DFT results

Cs₂LiMnBr₆ in No. 164 by r²SCAN+U+rVV10 => ω_p 0.94 eV, √⟨v_F²⟩ 2.08 ×10⁵ m/s, product of electrical resistivity ρ and carrier mean free path λ 118 ×10⁻¹⁶ Ω m², smallest intraband plasma frequency 0.13 eV, maximum plasma frequency 1.15 eV, figure of merit ρλ along the optimal transport axis 79.1 ×10⁻¹⁶ Ω m²
Ba₃Mg₇Au₄ in No. 12 by r2SCAN => ω_p 3.63 eV, √⟨v_F²⟩ 4.54 ×10⁵ m/s, product of electrical resistivity ρ and carrier mean free path λ 18.9 ×10⁻¹⁶ Ω m², smallest intraband plasma frequency 2.69 eV, maximum plasma frequency 4.45 eV, figure of merit ρλ along the optimal transport axis 13.4 ×10⁻¹⁶ Ω m²
ZrTi5Ru4 in P4/mmm by r2SCAN => ω_p 3.37 eV, √⟨v_F²⟩ 4.11 ×10⁵ m/s, product of electrical resistivity ρ and carrier mean free path λ 19.4 ×10⁻¹⁶ Ω m², smallest intraband plasma frequency 2.40 eV, maximum plasma frequency 3.77 eV, figure of merit ρλ along the optimal transport axis 15.7 ×10⁻¹⁶ Ω m²
CoGaAl2 in Cmcm by r2SCAN => ω_p 3.07 eV, √⟨v_F²⟩ 5.29 ×10⁵ m/s, product of electrical resistivity ρ and carrier mean free path λ 31.4 ×10⁻¹⁶ Ω m², smallest intraband plasma frequency 2.77 eV, maximum plasma frequency 3.25 eV, figure of merit ρλ along the optimal transport axis 28.3 ×10⁻¹⁶ Ω m²
Y₃Mg₃NiPt₂ in No. 189 by r2SCAN => ω_p 3.29 eV, √⟨v_F²⟩ 3.12 ×10⁵ m/s, product of electrical resistivity ρ and carrier mean free path λ 16.4 ×10⁻¹⁶ Ω m², smallest intraband plasma frequency 2.62 eV, maximum plasma frequency 4.34 eV, figure of merit ρλ along the optimal transport axis 9.31 ×10⁻¹⁶ Ω m²
TiPtCu in No. 63 by r2SCAN => ω_p 4.01 eV, √⟨v_F²⟩ 3.77 ×10⁵ m/s, product of electrical resistivity ρ and carrier mean free path λ 12.7 ×10⁻¹⁶ Ω m², smallest intraband plasma frequency 2.47 eV, maximum plasma frequency 5.31 eV, figure of merit ρλ along the optimal transport axis 7.59 ×10⁻¹⁶ Ω m²
LiPaZrS₄ in No. 74 by r2SCAN => ω_p 1.42 eV, √⟨v_F²⟩ 2.03 ×10⁵ m/s, product of electrical resistivity ρ and carrier mean free path λ 53.3 ×10⁻¹⁶ Ω m², smallest intraband plasma frequency 1.00 eV, maximum plasma frequency 2.00 eV, figure of merit ρλ along the optimal transport axis 29.3 ×10⁻¹⁶ Ω m²
Hf₂PdGa₂ in No. 127 by r2SCAN => ω_p 2.75 eV, √⟨v_F²⟩ 3.84 ×10⁵ m/s, product of electrical resistivity ρ and carrier mean free path λ 26.4 ×10⁻¹⁶ Ω m², smallest intraband plasma frequency 2.35 eV, maximum plasma frequency 3.42 eV, figure of merit ρλ along the optimal transport axis 18.1 ×10⁻¹⁶ Ω m²